Calculated properties

NaCaCrF6 (P312)
functional: r2SCAN+U
remark: the magnetic order is undecided
net spin moment: 0.33 Bohr magnetons per atom

ZrGe2 (No. 63)
functional: r2SCAN meta-GGA
net spin moment: 0.00 Bohr magnetons per atom

HfIBr (No. 11)
functional: HSEsol
net spin moment: 0.00 Bohr magnetons per atom

Be2NaKF6 (No. 15)
functional: r2SCAN meta-GGA
net spin moment: 0.00 Bohr magnetons per atom

W2Mg2K2O9 (No. 150)
functional: r2SCAN+rVV10
net spin moment: 0.00 Bohr magnetons per atom

Ge5B2O7Te6 (No. 1)
functional: DFT (PBE)
net spin moment: 0.00 Bohr magnetons per atom

Cd4RbAs3 (No. 123)
functional: r2SCAN+rVV10
net spin moment: 0.00 Bohr magnetons per atom

LiEuAs (P-62m)
functional: DFT (PBE)
net spin moment: 2.33 Bohr magnetons per atom